{"compound": "gas-phase dissociative electron attachment e⁻ + YCl3(OMe2) → YCl3⁻ + Me2O", "method": "r²SCAN-D4//ωB97X-D3(BJ)", "remark": "not checked against measurements", "minimum energy thermochemically required for the reaction at 0 K [eV]": -0.20}
{"compound": "zinc blende GaN with In on 50% of the cation sites", "system": "stress-free, one quasi-random Ga24In24N48 cell", "method": "r²SCAN+rVV10", "average Bader charge of Ga [e]": 1.64, "average Bader charge of In [e]": 1.54, "average Bader charge of N [e]": -1.59}
{"compound": "amorphous InGaZnO4 of low density (5.24 g/cm³)", "system": "O atom (bonded to 1 In, 1 Ga and 2 Zn; 2.81 Å from the defect) at an O vacancy holding one H (charge +1; as H on metal; the missing O was bonded to 1 In, 2 Ga and 1 Zn; nearest metals Ga at 2.0 Å, Ga at 2.0 Å, Zn at 2.1 Å, In at 2.4 Å and Zn at 3.7 Å)", "method": "HSE06 on r²SCAN geometries", "remark": "such values missed their lab check; a learned potential made the glass; the structure isn't a minimum in HSE06", "C_Q(¹⁷O) [MHz]": -3.37}
{"compound": "Rh_2 supported on Si(100)(2×1)-H, two H per dimer (one on each dimer atom)", "system": "putative global minimum, including any reaction with the surface", "method": "HSE06+D3(BJ)//r²SCAN+rVV10", "remark": "the same calculation in r2SCAN+rVV10 missed its lab check; an atom lies within the surface; it reacts with the surface, and a lower structure may well be missing", "energy gain per atom on clustering of isolated adatoms (positive if clustering is favourable) [eV]": 0.29, "E_bind per atom, free-atom reference (positive = stable) [eV]": 4.71}
{"compound": "Ir_3 on TiN(111):O, with O in all sites of the next N layer", "method": "r²SCAN+rVV10", "remark": "an idealized termination; this method missed its lab check; reactions weren't searched for, so a lower one may exist", "relative energy of the surface-bond-cleaving geometry versus the lowest-lying intact geometry [eV]": -0.55}
{"compound": "the reaction cyclo[C(CH2CH3)(O)CHCHCHCHCH]* + O* → cyclo[C(CH2CH3)(O)CCHCHCHCH]* + OH* on Mo(321)", "method": "optB88-vdW//rev-vdW-DF2", "remark": "the same calculation in rev-vdW-DF2 missed its lab check", "ETS − EIS, with the reactants adsorbed separately as the initial state [eV]": 1.56}
{"compound": "gaseous RuO2Br2⁻", "system": "doublet, anion of: dibromodioxoruthenium", "method": "ωB97X-D3(BJ)", "distance from central Ru to ligand O [Å]": 1.695, "distance from central Ru to ligand Br [Å]": 2.412, "θ_Br-Ru-Br [degrees]": 93, "smallest Br–Ru–O bond angle [degrees]": 109, "largest ∠Br–Ru–O [degrees]": 111, "θ_O-Ru-O [degrees]": 120}
{"compound": "bixbyite indium sesquioxide", "space_group": "Ia-3", "system": "Ca at the In position (Ca_In), charge 0, spin 1/2, on the In site with 6 O at a mean 2.18 Å, about C1 symmetry, nucleus: In with 6 O at 2.13 to 2.29 Å, 4.83 Å from the atom with the most spin", "method": "hybrid DFT (HSE06)", "remark": "a lower, rearranged state exists", "indium-115 quadrupole coupling constant eQV_zz/h [MHz]": -98.0, "η_EFG": 0.88, "Voronoi spin population of the atom [electrons]": 0.000, "Ns↑ − Ns↓ in the atom's PAW sphere [electrons]": -0.002, "p-orbital spin population in the atom's PAW sphere [electrons]": -0.001, "d contribution to the site's PAW-sphere spin magnetisation [electrons]": 0.002}
{"compound": "amorphous form of HfF4", "system": "reaction Hf(OCH3)* + 3 F* → Hf vacancy + HfF3(OCH3)(g) at a top Hf atom (originally bonded to 6 F), 1.39 nm^2 surface supercell", "method": "r²SCAN+rVV10", "remark": "not checked against measurements; one site of one small amorphous model", "E_des of the etch product [eV]": 3.34}
{"compound": "gaseous Mo(iPr)Cl5⁺", "system": "doublet, rearranged, cation of: pentachloro(isopropyl)molybdenum", "method": "ωB97X-D3(BJ)", "ZPE correction [eV]": 2.794}
{"compound": "structurally distorted (100)-oriented cubic TaN with a bare surface", "system": "O atom (bonded to H and C, and to Ta of the surface; donating an H bond to O) of intact adsorbed acetylacetone (enol), adsorbed at an areal density of 0.65/nm²", "method": "PBEsol ΔSCF on r²SCAN+rVV10 geometries", "remark": "not checked against measurements; the thin slab distorts; the surface is metastable, as it has a lower form; the slab is probably too thin, so it may be 0.4 eV off; at best metastable, as a reacted form is lower", "core-level O 1s binding-energy shift (relative to O bonded to H and C in gaseous Hacac, after adding the adsorbate-free surface's work function) [eV]": -2.11}
{"compound": "the gas-phase dissociative ionization e⁻ + ZrFCl3 → ZrFCl2⁺ + Cl + 2 e⁻", "method": "B2GP-PLYP-D3(BJ)//ωB97X-D3(BJ)", "remark": "not checked against measurements", "minimum energy thermochemically required for the reaction at 0 K [eV]": 12.86}
{"compound": "an isolated pair of neutral I and Os atoms", "system": "lowest electronic state found, relative to the separate atoms", "method": "scalar-relativistic LDA", "remark": "not checked against measurements; lacks spin-orbit coupling, which matters here", "potential energy of interaction with the atoms 1.2 Å apart [eV]": 130.8, "potential energy of interaction with the atoms 1.3 Å apart [eV]": 84.27, "potential energy of interaction with the atoms 1.4 Å apart [eV]": 53.29, "potential energy of interaction with the atoms 1.5 Å apart [eV]": 33.04, "potential energy of interaction with the atoms 1.6 Å apart [eV]": 19.84, "potential energy of interaction with the atoms 1.8 Å apart [eV]": 5.250}
{"compound": "Zr-substituted perovskite CaTiO3 (5 Zr on Ti sites per 8 formula units)", "system": "single quasirandom supercell, lattice fixed at its zero-stress parameters, P1 symmetry, a ≤ b ≤ c in pseudocubic notation, single-domain state at 0 K", "method": "DFT (PBEsol)", "remark": "the same calculation in r2SCAN+rVV10 missed its lab check; the cell is polar, so this may be a frozen ferroelectric's response; r2SCAN+rVV10 overestimates undoped CaTiO3's permittivity", "orientationally averaged static dielectric constant": 47.7, "εa(0)": 49.1, "static relative permittivity along the b axis": 56.5, "total (ionic + electronic) dielectric constant in the c direction": 37.5}
{"compound": "self-trapped-hole peroxide state (q = +2) in a-In-Ga-Zn-O with In:Ga:Zn = 3:1:2", "system": "on atoms near (within a few Å of) an O site of the highest valence state, which started with one Ga bond of 1.97 Å and Zn bonds of 1.97, 2.01 and 2.03 Å", "method": "DFT (r2SCAN)", "remark": "a learned potential made the glass; not checked against measurements, and a related check on crystals missed; one site in one model; the holes would rather be in the valence band", "(+2/0) defect level below the bottom of the conduction band [eV]": 1.25, "(+2/0) defect level above the top of the valence band [eV]": -0.11}
{"compound": "reaction Ru(acac)2(CO)2* → Ru(acac)2(CO)* + CO* on Ru(0001) precovered with 1.3 acac per nm²", "system": "1.59 nm² cell, acac: acetylacetonate", "method": "RPBE//rev-vdW-DF2", "remark": "the reactant is unbound in this method, so this means little", "activation energy (Ea) relative to the adsorbed reactant state [eV]": 0.30}
{"compound": "magnesia", "system": "P interstitial defect (P_i)", "method": "DFT (r2SCAN)", "remark": "the guest may have taken a host atom's site; this charge state isn't settled", "shortest P–Mg bond length, q = -3 [Å]": 2.27}
{"compound": "In-Zn-O in the amorphous phase (In:Zn at. ratio 1:3)", "system": "Zn atom (neighbours O at 1.87, 1.97, 2.07 and 2.20 Å; nearest metal Zn at 2.70 Å; 2.6 Å from the defect) at an O vacancy (charge +2; the missing O was bonded to 1 In and 3 Zn; nearest metals Zn at 1.7 Å, In at 2.0 Å, Zn at 2.6 Å, Zn at 3.1 Å and Zn at 3.2 Å)", "method": "DFT (r2SCAN)", "remark": "such values missed their lab check; a learned potential made the glass", "C_Q (e²qQ/h) of ⁶⁷Zn [MHz]": 35.1, "quadrupolar asymmetry": 0.66}
{"compound": "CH(ad) + O(ad) → C(ad) + OH(ad) on (111)-oriented Ni", "method": "rev-vdW-DF2", "remark": "not checked against measurements", "reaction energy E_rxn, non-interacting separate adsorbates [eV]": 0.65}
{"compound": "titanium disilicide", "space_group": "Fddd", "system": "Pd at the Si position (Pd_Si), Δμi ≤ 0 and vacancy E_f ≥ 0 as the only bounds on the rich limits, no limits from other compounds", "method": "PBEsol on r²SCAN geometries", "remark": "not checked against measurements", "Pd impurity formation energy in the Ti-rich limit, referenced to bulk Pd [eV]": 0.29, "Pd impurity formation energy in the Si-rich limit, referenced to bulk Pd [eV]": 1.30}
{"compound": "a-Si3N4 with 4.3 NH2/nm² and 4.3 NH/nm²", "system": "reaction N-H* + SiH2I2 → N-SiH2I* + HI, 1.16 nm² surface unit cell, gas-phase pressure of 10 Pa", "method": "transition-state theory on rev-vdW-DF2//r²SCAN+rVV10", "remark": "this method missed its lab check on sticking probabilities; its edge-sharing tetrahedra may be unusually reactive; one patch of a glass that a learned potential made; the adsorbed molecule has a nearly broken bond; the slab has a lower form", "Ea(from adsorbed state, 250 °C) in the Arrhenius rate law [eV]": 0.40, "log10 of the forward rate constant from the adsorbed state (s⁻¹) at 250 °C": 7.9}
{"compound": "gas-phase ion-pair formation e⁻ + MoMeF3 → MoMeF2⁺ + F⁻ + e⁻", "method": "r²SCAN-D4//ωB97X-D3(BJ)", "remark": "not checked against measurements", "minimum energy thermochemically required for the reaction at 0 K [eV]": 10.24}
{"compound": "Al on the Si site at the (101) twin boundary in MnP-type NiSi", "system": "one segregated atom for every 1.01 nm² of boundary", "method": "RPBE", "remark": "not checked against measurements", "lowest segregation energy, referenced to a substitutional site in bulk NiSi (negative values favour segregation) [eV]": -0.13}
{"compound": "gaseous AlMe(NHMe)⁺", "system": "singlet, cation of: methyl(methylamido)aluminium", "method": "ωB97X-D3(BJ)", "Hirshfeld charge of the aluminum atom [e]": 0.96, "methyl ligand Hirshfeld charge q(Me) [e]": 0.04, "Hirshfeld charge on the methylamido ligand [e]": 0.01}
{"compound": "gas-phase reaction Cr(acac)3 → Cr(acac)2 + acac", "system": "acac: acetylacetonato", "method": "a collision-limit estimate on ωB97M(2)//PBE0-D3(BJ)", "remark": "not checked against measurements", "log10 of the upper-bound first-order rate constant (s⁻¹) in the high-pressure limit at 200 °C": -15.0, "log10 of the upper-bound first-order rate constant (s⁻¹) in the high-pressure limit at 300 °C": -8.6, "log10 of the upper-bound first-order rate constant (s⁻¹) in the high-pressure limit at 400 °C": -4.1}
{"compound": "anatase cell of 8 TiO2 units with 2 of its titanium atoms replaced by tellurium", "system": "one SQS supercell relaxed to zero stress, P-1 symmetry, parent anatase axes, a ≤ b", "method": "PBEsol on r²SCAN+rVV10 geometries", "remark": "not checked against measurements", "⟨Z*aa⟩ of Ti [e]": 5.64, "avg. Ti Born effective charge (BEC, bb component) [e]": 5.93, "mean cc component of the Born effective charge tensor of Ti [e]": 5.44, "⟨Z*aa⟩ of Te [e]": 4.06, "avg. Te Born effective charge (BEC, bb component) [e]": 5.17, "mean cc component of the Born effective charge tensor of Te [e]": 6.92}
{"compound": "SiGe (F-43m) with Sb replacing 3.12% of the Si atoms (7.3×10²⁰ cm⁻³)", "system": "ordered alloy, periodically repeated neutral dopants, lattice constants fixed at the undoped r2SCAN values, no SOC", "method": "LAK on r²SCAN geometries", "remark": "not checked against measurements", "dopant scattering strength for electrons 0.04 eV from the band edge at scattering vector 0.57 Å⁻¹, as rms matrix element times cell volume [eV Å³]": 4}
{"compound": "the gas-phase dissociative electron attachment e⁻ + Lu(OH)2 → Lu(OH) + OH⁻", "method": "CCSD(T)//ωB97X-D3(BJ)", "remark": "not checked against measurements", "minimum energy thermochemically required for the reaction at 0 K [eV]": 2.65}
{"compound": "the reaction H2O2* + Cl* → OOH* + HCl* on Rh(111)", "method": "optB88-vdW//rev-vdW-DF2", "remark": "not checked against measurements; a bond is so stretched that an adsorbate may be little more than its pieces", "reaction energy E_rxn, non-interacting separate adsorbates [eV]": 1.19}
{"compound": "insertion channel of the gas-phase SiH2 + SiH2(CH3)2 reaction leading to CH3SiH(CH3)SiH3", "method": "transition-state theory with Eckart tunneling on CCSD(T)//ωB97X-D3(BJ)", "remark": "the same calculation in ωB97M-V missed its lab check on rates; in ωB97M-V at 300 °C it's limited by collisions, so only an upper bound; a lower saddle may exist; overstated, as the saddle lies below the reactants; may be far slower at low pressure", "common logarithm of the high-pressure limiting rate coefficient in cm³ molecule⁻¹ s⁻¹ at 100 °C": -9.3, "common logarithm of the high-pressure limiting rate coefficient in cm³ molecule⁻¹ s⁻¹ at 200 °C": -9.3, "common logarithm of the high-pressure limiting rate coefficient in cm³ molecule⁻¹ s⁻¹ at 300 °C": -9.4, "common logarithm of the high-pressure limiting rate coefficient in cm³ molecule⁻¹ s⁻¹ at 400 °C": -9.7}
{"compound": "amorphous phase of In-Ga-Zn-O with 1:1:4 cation stoichiometry", "system": "Zn atom (bonded to 4 O at 1.94 to 2.13 Å), quenched structure 1, no defects", "method": "r²SCAN with semicore states", "remark": "such values missed their lab check; a learned potential made the glass", "C_Q (e²qQ/h) of ⁶⁷Zn [MHz]": 18.7}
{"compound": "formation of TiF3 and SiH3F from TiF4 and SiH3 via gas-phase abstraction", "method": "r²SCAN-D4//ωB97X-D3(BJ)", "remark": "the same calculation in ωB97M-V missed its lab check on transition metals' reaction enthalpies", "ΔrH(298 K) [kJ mol⁻¹]": -30.7}